Formula  Space group  System  Functional  Remark  Result
SrCaNi2Zn  Imm2  in the SrCaPd2Zn lattice  LDA  -  D(E) averaged from about 0.2 eV below to about 0.2 eV above E_F 0.567 states/eV per atom
YNi2Cu4  I4/mmm  -  PBEsol  -  electrical resistivity at 300 K 12.5 μΩ·cm
BaNiF6  R-3m  +2% uniaxial strain along [1-100], other dimensions held  r2SCAN  without LO-TO splitting  highest optical phonon frequency at Γ 629 cm⁻¹
K2HfCl2I4  C2/m  +2.4% strain along [001], no Poisson relaxation  PBEsol  -  mean high-frequency relative permittivity 3.895; n_avg (long-wavelength limit, mean over directions) 1.974
TaV2N3  R32  -  optB88-vdW  -  V/N 9.5 Å³/atom
In2GeTe  I-42d  +1.6% biaxial strain in the (001) plane  r2SCAN  -  strain perpendicular to the (001) plane -1.705 %
Ir4N  Pm-3m  -  LAK  -  V/N 13.8 Å³/atom
Al5P4Sb  I-4m2  -  PBEsol+D3(BJ)  -  computed lowest direct band-gap energy E_dir 0.776 eV
Ti2ZrNi4Sb4  I-42m  -  HSE06  -  V/N 18.7 Å³/atom
Ca2AgY  P4mm  -  r2SCAN  -  electrical resistivity at 300 K 39.4 μΩ·cm
HfTiN2  R-3m  -  SCAN+rVV10  -  D(E) averaged from about 0.4 eV below to about 0.4 eV above E_F 0.374 states/eV per atom
SrTiBr6  R-3m  -  rev-vdW-DF2  -  V/N 37.3 Å³/atom